PdCu₂In (P4/mmm, No. 123) was studied in LDA, where its V/N equals 14 A^3/atom.
Within r2SCANh, BaCa3Te4 (Pm-3m) (on the lattice of BaSr3Te4) is found to have a calculated Eg (direct) of 2.676 eV.